First-principles data

a-InGaZnO4 model prepared by cooling at 270 K/ps, O atom (bonded to 3 In at 2.06 to 2.12 Å), quenched structure 6, no defects
functional: r2SCAN
remark: such values missed their lab check; a learned potential made the glass
quadrupole coupling C_Q of ¹⁷O: 4.10 MHz
field-gradient asymmetry η: 0.08

a single Mo adatom on monolayer MoSe2
functional: transition-state theory on r2SCAN+rVV10
remark: this method missed its lab check on barriers; functionals disagree on its spin
rate per path of hopping in the easiest direction (25 °C): 1.1e+10 s⁻¹
rate per path of hopping in the easiest direction (100 °C): 3.1e+10 s⁻¹
rate per path of hopping in the easiest direction (250 °C): 1.1e+11 s⁻¹